orthorhombic ordered Al0.25Ga0.75P0.75As0.25 in Amm2, orthorhombic by DFT-PBEsol -> calculated density 4.032 g/cm3, mean distance to the closest neighbouring atom 2.367 angstrom, lattice parameter a 3.890 angstrom, unit cell dimension b 7.781 angstrom, c 11.00 angstrom, average distance d_avg from Ga to the 4 nearest atoms 2.382 angstrom
silver monochloride, (001) thin film, about 11 Å thick, with copper in place of the outermost silver by hybrid DFT (HSE06) -> calculated minimum direct band gap 2.905 eV
columbite titanium(IV) oxide, (0 1 0) slab, 5.6 Å slab by Buckingham (force field) -> surface energy γ 1.83 J/m²; vs experiment: TiO2 (rutile, P42/mnm): mean surface energy = 2.2 J/m² (anhydrous surface)
orthorhombic ZnHgCdTe3 in Imm2, orthorhombic, (0 1 0) slab, 9.2 Å slab by PET-MAD-S 1.6 (machine-learned potential) -> surface energy γ 0.26 J/m²